We ran ωB97M-V/SMD//B3LYP-D4 on the second transition state in the aqueous cleavage of the Si-O bond of Si(OSiH3)2(OH)-OSiH3 (a cluster model of SiO2) by water (helped by acetic acid) (3 further explicit waters, etchant at 1 mol/L, associative path; at this point: Si-O breaks and 2 H transfers) and found that its Si(central)–O(leaving) Wiberg index is 0.39, its IAO net charge q(Si) of the central atom is 1.88 e and its IAO atomic charge on the departing O atom is -0.86 e.

We ran ωB97M-V/SMD//B3LYP-D4 on the SiO2 model cluster SiF3-OSiH3 at the third transition state of its silicon–oxygen bond cleavage by HCl in aqueous medium (3 further explicit waters, etchant at 1 mol/L, its parts already together, associative path; at this point: Si-Cl forms and 2 H transfers) and found that its Si(central)–O(leaving) Wiberg index is 0.55, its IAO net charge q(Si) of the central atom is 1.89 e, its IAO atomic charge on the departing O atom is -0.94 e and its WBI of the forming Si–Cl bond is 0.42.

When the first transition state in the aqueous cleavage of the Si-O bond of Si(OH)3-OSiH3 (a cluster model of SiO2) by OH⁻ (2 further explicit waters, etchant at 1 mol/L, associative path; at this point: Si-O forms) is calculated with ωB97M-V/SMD//B3LYP-D4, the Si(central)–O(leaving) Wiberg index is 0.64, the IAO net charge q(Si) of the central atom is 1.89 e, the IAO atomic charge on the departing O atom is -1.04 e and the WBI of the forming Si–O bond is 0.22.

We ran ωB97M-V/SMD//B3LYP-D4 on the second reaction intermediate (IM2) in the aqueous-phase Si–O scission of the SiO2 model cluster SiF3-OSi(OH)2F by HF (3 further explicit waters, etchant at 1 mol/L, associative path; at this point: adduct) and found that its Si(central)–O(leaving) Wiberg index is 0.59, its IAO net charge q(Si) of the central atom is 1.98 e and its IAO atomic charge on the departing O atom is -1.03 e.

When the second transition state in the aqueous cleavage of the Si-O bond of Si(OH)2-O in the ring Si(OH)2O(SiH2O)2 (a cluster model of strained SiO2) by water (3 further explicit waters, in pure water, associative path; at this point: 2 H transfers) is calculated with ωB97M-V/SMD//B3LYP-D4, the Si(central)–O(leaving) Wiberg index is 0.65, the IAO net charge q(Si) of the central atom is 1.86 e and the IAO atomic charge on the departing O atom is -1.02 e.

We ran ωB97M-V/SMD//B3LYP-D4 on the intermediate in the aqueous cleavage of the Si-O bond of Si(CH3)2(OH)-OSiH3 (a cluster model of a low-k organosilicate) by HF2⁻ (3 further explicit waters, etchant at 1 mol/L, associative path; at this point: adduct) and found that its Si(central)–O(leaving) Wiberg index is 0.38, its IAO net charge q(Si) of the central atom is 1.70 e, its IAO atomic charge on the departing O atom is -0.96 e and its bond order (Wiberg) of the new Si–F linkage is 0.44.

When the second transition state in the aqueous cleavage of the Si-O bond of SiF3-OPO(OH)2 (a cluster model of phosphosilicate glass) by water (3 further explicit waters, in pure water, associative path; at this point: H transfer) is calculated with ωB97M-V/SMD//B3LYP-D4, the Si(central)–O(leaving) Wiberg index is 0.64, the IAO net charge q(Si) of the central atom is 2.04 e and the IAO atomic charge on the departing O atom is -0.98 e.

We ran ωB97M-V/SMD//B3LYP-D4 on the second intermediate in the aqueous cleavage of the Si-O bond of Si(OSiH3)(OH)2-OSiH3 (a cluster model of SiO2) by HF with acetic acid (3 further explicit waters, etchant at 1 mol/L, its parts already together, associative path; at this point: adduct) and found that its Si(central)–O(leaving) Wiberg index is 0.40, its IAO net charge q(Si) of the central atom is 1.92 e, its IAO atomic charge on the departing O atom is -0.86 e and its bond order (Wiberg) of the new Si–F linkage is 0.52.

We ran ωB97M-V/SMD//B3LYP-D4 on the fourth transition state in the aqueous cleavage of the Si-O bond of Si(OH)F2-OSiH3 (a cluster model of SiO2) by NH2OH (by its O) (3 further explicit waters, etchant at 1 mol/L, associative path; at this point: Si-O breaks) and found that its Si(central)–O(leaving) Wiberg index is 0.19, its IAO net charge q(Si) of the central atom is 1.92 e and its IAO atomic charge on the departing O atom is -0.86 e.

We ran ωB97M-V/SMD//B3LYP-D4 on the first intermediate in the aqueous cleavage of the Si-O bond of SiF3-OSiH3 (a cluster model of SiO2) by HF with acetic acid (3 further explicit waters, etchant at 1 mol/L, its parts already together, associative path; at this point: adduct) and found that its Si(central)–O(leaving) Wiberg index is 0.70, its IAO net charge q(Si) of the central atom is 2.04 e and its IAO atomic charge on the departing O atom is -1.02 e.

When the second transition state in the aqueous cleavage of the Si-O bond of Si(OH)3-OAl(OH)3⁻ (a cluster model of a silicate of Al) by OH⁻ (3 further explicit waters, etchant at 1 mol/L, associative path; at this point: H transfer) is calculated with ωB97M-V/SMD//B3LYP-D4 (remark: continuum solvation is poor at so high a charge), the Si(central)–O(leaving) Wiberg index is 0.44, the IAO net charge q(Si) of the central atom is 1.85 e and the IAO atomic charge on the departing O atom is -0.96 e.

When the fourth transition state in the aqueous cleavage of the Si-O bond of SiF3-OPO(OH)2 (a cluster model of phosphosilicate glass) by HF (3 further explicit waters, etchant at 1 mol/L, associative path; at this point: Si-O breaks and H transfer) is calculated with ωB97M-V/SMD//B3LYP-D4, the Si(central)–O(leaving) Wiberg index is 0.05, the IAO net charge q(Si) of the central atom is 2.07 e and the IAO atomic charge on the departing O atom is -0.86 e.

We ran ωB97M-V/SMD//B3LYP-D4 on the third intermediate in the aqueous cleavage of the Si-O bond of SiF3-OAs(OH)2 (a cluster model of arsenic-doped oxide) by HF (3 further explicit waters, etchant at 1 mol/L, associative path; at this point: adduct) and found that its Si(central)–O(leaving) Wiberg index is 0.41, its IAO net charge q(Si) of the central atom is 1.99 e and its IAO atomic charge on the departing O atom is -0.77 e.

We ran ωB97M-V/SMD//B3LYP-D4 on the third transition state in the aqueous cleavage of the Si-O bond of SiF3-OB(OH)2 (a cluster model of borosilicate glass) by water (3 further explicit waters, in pure water, associative path; at this point: H transfer) and found that its Si(central)–O(leaving) Wiberg index is 0.41, its IAO net charge q(Si) of the central atom is 2.03 e and its IAO atomic charge on the departing O atom is -0.77 e.

When the 2nd TS for Si-O cleavage with OH⁻(aq) as the etching species and the Si(OH)2F-OSiH3 cluster standing in for SiO2 (no further explicit waters, etchant at 1 mol/L, associative path; at this point: Si-O breaks) is calculated with ωB97M-V/SMD//B3LYP-D4, the Si(central)–O(leaving) Wiberg index is 0.12, the IAO net charge q(Si) of the central atom is 1.98 e and the IAO atomic charge on the departing O atom is -1.13 e.

When the intermediate in the aqueous cleavage of the Si-O bond of Si(OSiH3)(CH3)2-OSiH3 (a cluster model of a low-k organosilicate) by acid hydrolysis with H3O⁺ (3 further explicit waters, etchant at 1 mol/L, associative path; at this point: adduct) is calculated with ωB97M-V/SMD//B3LYP-D4, the Si(central)–O(leaving) Wiberg index is 0.26, the IAO net charge q(Si) of the central atom is 1.66 e and the IAO atomic charge on the departing O atom is -0.85 e.

We ran ωB97M-V/SMD//B3LYP-D4 on the first intermediate in the aqueous cleavage of the Si-O bond of Si(OH)F2-OSiH3 (a cluster model of SiO2) by NH2OH (by its O) (3 further explicit waters, etchant at 1 mol/L, associative path; at this point: adduct) and found that its Si(central)–O(leaving) Wiberg index is 0.68, its IAO net charge q(Si) of the central atom is 1.97 e and its IAO atomic charge on the departing O atom is -1.03 e.

We ran ωB97M-V/SMD//B3LYP-D4 on the first transition state in the aqueous cleavage of the Si-O bond of SiF3-OPO(OH)2 (a cluster model of phosphosilicate glass) by HF with H3O⁺ (3 further explicit waters, etchant at 1 mol/L, its parts already together, associative path; at this point: Si-F forms and H transfer) and found that its Si(central)–O(leaving) Wiberg index is 0.70, its IAO net charge q(Si) of the central atom is 2.12 e, its IAO atomic charge on the departing O atom is -0.97 e and its WBI of the forming Si–F bond is 0.14.

When the third transition state in the aqueous cleavage of the Si-O bond of Si(OSiH3)2(NH2)-OSiH3 (a cluster model of silicon oxynitride) by HF2⁻ (3 further explicit waters, etchant at 1 mol/L, associative path; at this point: Si-O breaks) is calculated with ωB97M-V/SMD//B3LYP-D4, the Si(central)–O(leaving) Wiberg index is 0.07, the IAO net charge q(Si) of the central atom is 1.93 e and the IAO atomic charge on the departing O atom is -1.04 e.

When the second transition state in the aqueous cleavage of the Si-O bond of Si(OSiH3)2(CH3)-OSiH3 (a cluster model of a low-k organosilicate) by OH⁻ (3 further explicit waters, etchant at 1 mol/L, associative path; at this point: Si-O breaks) is calculated with ωB97M-V/SMD//B3LYP-D4, the Si(central)–O(leaving) Wiberg index is 0.20, the IAO net charge q(Si) of the central atom is 1.78 e and the IAO atomic charge on the departing O atom is -1.04 e.

We ran ωB97M-V/SMD//B3LYP-D4 on the second transition state in the aqueous cleavage of the Si-O bond of Si(OSi(OH)3)2F-OSi(OH)3 (a cluster model of SiO2) by HF (3 further explicit waters, etchant at 1 mol/L, associative path; at this point: H transfer) and found that its Si(central)–O(leaving) Wiberg index is 0.40, its IAO net charge q(Si) of the central atom is 1.99 e and its IAO atomic charge on the departing O atom is -0.92 e.

We ran ωB97M-V/SMD//B3LYP-D4 on the second intermediate in the aqueous cleavage of the Si-O bond of Si(OSiH3)3-OH (a cluster model of SiO2) by F⁻ with NH4⁺ (3 further explicit waters, etchant at 1 mol/L, its parts already together, associative path; at this point: adduct) and found that its Si(central)–O(leaving) Wiberg index is 0.45, its IAO net charge q(Si) of the central atom is 1.90 e, its IAO atomic charge on the departing O atom is -0.74 e and its bond order (Wiberg) of the new Si–F linkage is 0.47.

We ran ωB97M-V/SMD//B3LYP-D4 on the Si(OH)2F-OSi(OH)3 cluster model of SiO2 at the first transition state of silicon–oxygen bond scission by HF2⁻ in water (3 further explicit waters, etchant at 1 mol/L, associative path; at this point: Si-F forms and H transfer) and found that its Si(central)–O(leaving) Wiberg index is 0.70, its IAO net charge q(Si) of the central atom is 1.97 e, its IAO atomic charge on the departing O atom is -1.02 e and its WBI of the forming Si–F bond is 0.20.

We ran ωB97M-V/SMD//B3LYP-D4 on the first intermediate in the aqueous cleavage of the Si-O bond of SiF3-OSi(OH)2F (a cluster model of SiO2) by acid hydrolysis with H3O⁺ (3 further explicit waters, etchant at 1 mol/L, associative path; at this point: adduct) and found that its Si(central)–O(leaving) Wiberg index is 0.67, its IAO net charge q(Si) of the central atom is 2.06 e and its IAO atomic charge on the departing O atom is -1.03 e.

We ran ωB97M-V/SMD//B3LYP-D4 on the Si(OSiH3)3–OH molecule in water (prior to attack on the bond marked by the dash) and found that its Si(central)–O(leaving) Wiberg index is 0.76, its IAO net charge q(Si) of the central atom is 1.96 e, its IAO atomic charge on the departing O atom is -0.91 e, its E(HOMO) is -11.045 eV and its LUMO energy (may be a diffuse state) is 0.694 eV.

When the first transition state in the aqueous cleavage of the Si-O bond of SiF3-OAs(OH)2 (a cluster model of arsenic-doped oxide) by HF2⁻ (3 further explicit waters, etchant at 1 mol/L, associative path; at this point: Si-O forms and H transfer) is calculated with ωB97M-V/SMD//B3LYP-D4, the Si(central)–O(leaving) Wiberg index is 0.84, the IAO net charge q(Si) of the central atom is 2.08 e, the IAO atomic charge on the departing O atom is -0.98 e and the WBI of the forming Si–O bond is 0.10.

We ran ωB97M-V/SMD//B3LYP-D4 on the SiO2 model cluster Si(OSiH3)F2-OSiH3 at the third transition state of its silicon–oxygen bond cleavage by HF in aqueous medium (3 further explicit waters, etchant at 1 mol/L, associative path; at this point: Si-O breaks) and found that its Si(central)–O(leaving) Wiberg index is 0.22, its IAO net charge q(Si) of the central atom is 2.07 e and its IAO atomic charge on the departing O atom is -0.87 e.

We ran ωB97M-V/SMD//B3LYP-D4 on the third transition state in the aqueous cleavage of the Si-O bond of Si(OH)3-OSi(OH)3 (a cluster model of SiO2) by HF2⁻ with NH4⁺ (3 further explicit waters, etchant at 1 mol/L, its parts already together, associative path; at this point: Si-O breaks) and found that its Si(central)–O(leaving) Wiberg index is 0.22, its IAO net charge q(Si) of the central atom is 1.95 e and its IAO atomic charge on the departing O atom is -0.88 e.

When the second intermediate in the aqueous cleavage of the Si-O bond of SiH(OH)2-OSiH3 (a cluster model of hydrogen silsesquioxane) by water (helped by H3PO4) (3 further explicit waters, etchant at 1 mol/L, associative path; at this point: adduct) is calculated with ωB97M-V/SMD//B3LYP-D4, the Si(central)–O(leaving) Wiberg index is 0.47, the IAO net charge q(Si) of the central atom is 1.61 e and the IAO atomic charge on the departing O atom is -0.99 e.

We ran ωB97M-V/SMD//B3LYP-D4 on the first transition state in the aqueous cleavage of the Si-O bond of Si(C2H5)(OH)2-OSiH3 (a cluster model of a low-k film or a silane's monolayer) by acid hydrolysis with H3O⁺ (3 further explicit waters, etchant at 1 mol/L, associative path; at this point: Si-O forms and 2 H transfers) and found that its Si(central)–O(leaving) Wiberg index is 0.47, its IAO net charge q(Si) of the central atom is 1.78 e, its IAO atomic charge on the departing O atom is -0.88 e and its WBI of the forming Si–O bond is 0.32.

We ran ωB97M-V/SMD//B3LYP-D4 on the intermediate in the aqueous cleavage of the Si-O bond of Si(CH3)3-OSiH3 (a cluster model of a low-k organosilicate) by F⁻ with NH4⁺ (3 further explicit waters, etchant at 1 mol/L, its parts already together, associative path; at this point: adduct) and found that its Si(central)–O(leaving) Wiberg index is 0.47, its IAO net charge q(Si) of the central atom is 1.55 e, its IAO atomic charge on the departing O atom is -1.01 e and its bond order (Wiberg) of the new Si–F linkage is 0.31.

We ran ωB97M-V/SMD//B3LYP-D4 on the fourth intermediate in the aqueous cleavage of the Si-O bond of Si(OH)3-OB(OH)3⁻ (a cluster model of borosilicate glass) by HF with H3O⁺ (3 further explicit waters, etchant at 1 mol/L, its parts already together, associative path; at this point: adduct) and found that its Si(central)–O(leaving) Wiberg index is 0.37, its IAO net charge q(Si) of the central atom is 1.92 e, its IAO atomic charge on the departing O atom is -0.71 e and its bond order (Wiberg) of the new Si–F linkage is 0.51.